First-principles data

| Formula | System | Method | Remark | Result |
|---|---|---|---|---|
| Al(C₂H₅)₃ adsorbate on the RhAl(110) slab with mixed Al–Rh termination and a pre-existing Al adlayer of 15.8 atoms/nm² | 1.01 nm² cell | rev-vdW-DF2 | this method missed its lab check on clean surfaces; the surface itself rearranges | Ead (negative = bound) -1.38 eV; change in adsorbate binding energy from the clean surface (positive = weakened, negative = strengthened) 0.36 eV |
| RuCp2 adsorbed on Ru(10-15) precovered with 8.9 O per nm² | 1.69 nm² cell | r²SCAN+rVV10//rev-vdW-DF2 | the same calculation in rev-vdW-DF2 missed its lab check on clean surfaces; the layer rearranges into a higher form than its reference, and a lower one may exist; an adsorbate's ring lies on the surface, and has nearly left its metal; the layer has a lower arrangement that the search missed; the search may have missed a lower arrangement of the layer | Ead (negative = bound) -2.91 eV |
| TMGa on the bare GaP(110) surface | coverage 0.80 per nm², intact | r²SCAN+rVV10 | this method missed its lab check; at best metastable, as a reacted form is lower in r2SCAN+rVV10 | energy of adsorption, negative when adsorption is favorable -1.12 eV |
| adsorbed CO on the Si-terminated (101̄2) surface of NbSi₂ at a preadsorbed Si coverage of 13.7 atoms nm⁻² | 1.53 nm² cell | RPBE//rev-vdW-DF2 | the same calculation in rev-vdW-DF2 missed its lab check on clean surfaces; the surface itself rearranges; the layer has a lower arrangement that the search missed | Ead (negative = bound) -0.37 eV; change in adsorbate binding energy from the clean surface (positive = weakened, negative = strengthened) 0.65 eV |
| RuO4 adsorbed on Ru/Si-terminated CsCl-type RuSi(110) precovered with 4.1 I per nm² | 0.97 nm² cell | rev-vdW-DF2 | this method missed its lab check on clean surfaces; the surface itself rearranges; the layer rearranges into a higher form than its reference, and a lower one may exist | Ead (negative = bound) -3.69 eV; change in adsorbate binding energy from the clean surface (positive = weakened, negative = strengthened) 1.05 eV |
| CO adsorbed on fluorinated bixbyite Y₂O₃(111) with 9.3 F per nm² | coverage 0.52 per nm², intact | RPBE-D3//r²SCAN+rVV10 | not checked against measurements; one of several forms of this termination | energy of adsorption, negative when adsorption is favorable -0.24 eV |
| Ir(hfac)(CO)2 adsorbed on Ir(111) precovered with 15.5 Zn per nm² | 1.61 nm² cell, hfac: hexafluoroacetylacetonate | RPBE//rev-vdW-DF2 | the same calculation in rev-vdW-DF2 missed its lab check on clean surfaces | Ead (negative = bound) 1.12 eV |
| tBuNH2 adsorbed on Si(111), with one H on each top Si atom | coverage 0.87 per nm², intact | rev-vdW-DF2//r²SCAN+rVV10 | not checked against measurements | energy of adsorption, negative when adsorption is favorable -0.26 eV |
| SiMe3(NHSiMe3) adsorbed on bare GaAs(110) | coverage 0.74 per nm², intact | ωB97M-V//r²SCAN+rVV10 | the same calculation in r2SCAN+rVV10 missed its lab check | energy of adsorption, negative when adsorption is favorable -1.10 eV |
| CH₃ on EtCp-covered Al/Ni-terminated NiAl(110) (3.0 EtCp per nm²) | 1.64 nm² cell | RPBE//rev-vdW-DF2 | the same calculation in rev-vdW-DF2 missed its lab check on clean surfaces | Ead (negative = bound) -1.56 eV |
| BF₃ on bare h-La₂O₃(0001) | coverage 0.83 per nm², intact | RPBE-D3//r²SCAN+rVV10 | not checked against measurements | energy of adsorption, negative when adsorption is favorable -1.92 eV |
| EtOH adsorbed on α-quartz SiO2(10-10) with 7.6 vicinal silanols per nm² | coverage 0.76 per nm², intact | ωB97M-V//r²SCAN+rVV10 | the same calculation in r2SCAN+rVV10 missed its lab check | energy of adsorption, negative when adsorption is favorable -0.75 eV |
| PF₃ on Rh(100) | - | optB88-vdW//rev-vdW-DF2 | the same calculation in rev-vdW-DF2 missed its lab check | Ead (negative = bound) -1.85 eV; formation energy relative to HF(g), PH₃(g) and H₂(g) -3.39 eV |
| Pt(CH2CHCH2)2 adsorbed on Si-terminated PtSi(011) (axes b < a < c) precovered with 3.8 CH3 per nm² | 1.58 nm² cell | RPBE//rev-vdW-DF2 | the same calculation in rev-vdW-DF2 missed its lab check on clean surfaces; the layer rearranges into a higher form than its reference, and a lower one may exist | Ead (negative = bound) -0.29 eV; change in adsorbate binding energy from the clean surface (positive = weakened, negative = strengthened) 2.12 eV |
| Mo((CH3)3CN)2Cl2 adsorbed on Mo(110) precovered with 3.4 C2H5 per nm² | 1.75 nm² cell | r²SCAN+rVV10//rev-vdW-DF2 | the same calculation in rev-vdW-DF2 missed its lab check on clean surfaces; it may split as it lands | Ead (negative = bound) -4.51 eV |
| CH₃ adsorbed on the Co/Si-terminated (100) surface of CoSi at an acetylacetonate precoverage of 2.6 nm⁻² | 1.56 nm² cell, acac: acetylacetonate | r²SCAN+rVV10//rev-vdW-DF2 | the same calculation in rev-vdW-DF2 missed its lab check on clean surfaces; the slab's lower magnetic state isn't used | Ead (negative = bound) -1.45 eV |
| Si₂H₆/Cu(100), clean surface | coverage 0.99 per nm², intact | vdW-DF2 | the same calculation in r2SCAN+rVV10 missed its lab check; at best metastable, as a reacted form is lower in r2SCAN+rVV10 | energy of adsorption, negative when adsorption is favorable -0.30 eV |
| AlI3 adsorbed on Al-terminated γ-TiAl(110) precovered with 3.7 CH3CH(CH3)O per nm² | 1.37 nm² cell | RPBE//rev-vdW-DF2 | the same calculation in rev-vdW-DF2 missed its lab check on clean surfaces; the surface itself rearranges; the layer rearranges into a higher form than its reference, and a lower one may exist; it may split as it lands; the search may have missed a lower arrangement of the layer | Ead (negative = bound) 1.92 eV |
| pyrrole adsorbed on bare monoclinic HfO2(-111) | coverage 0.76 per nm², intact | HSE06-D3//r²SCAN+rVV10 | - | energy of adsorption, negative when adsorption is favorable -1.34 eV |
| CO on β-Si₃N₄(0001) with 6.0 Cl and 6.0 NH per nm² | coverage 0.67 per nm², intact | rev-vdW-DF2//r²SCAN+rVV10 | not checked against measurements | energy of adsorption, negative when adsorption is favorable -0.09 eV |
| AlEt3 adsorbed on bare GaN(10-10) | coverage 1.01 per nm², intact | rev-vdW-DF2//r²SCAN+rVV10 | not checked against measurements; counts from the monomer, though the vapour can be largely dimers; at best metastable, as a reacted form is lower in r2SCAN+rVV10 | energy of adsorption, negative when adsorption is favorable -2.44 eV |
| AlH(CH₃)₂ adsorbed on the Ir-precovered (15.6 nm⁻²), Al/Ir-terminated (110) surface of IrAl | 1.02 nm² cell | rev-vdW-DF2 | this method missed its lab check on clean surfaces; a bond is so stretched that an adsorbate may be little more than its pieces; a pose with a barely broken bond is lower; an adsorbed state may be short-lived; it may split as it lands | Ead (negative = bound) -3.34 eV |
| WF₆ on an initially clean, non-crystalline Al₂O₃ surface | coverage 0.90 per nm², intact | r²SCAN+rVV10 | not checked against measurements; partly dissociated, with a bond stretched by over 18%; one small patch, and a learned potential made the glass; at best metastable, as a reacted form is lower in r2SCAN+rVV10 | energy of adsorption, negative when adsorption is favorable -2.50 eV |
| EtSH adsorbed on a free monolayer of MoSe2 | coverage 0.66 per nm², intact | rev-vdW-DF2//r²SCAN+rVV10 | not checked against measurements | energy of adsorption, negative when adsorption is favorable -0.32 eV |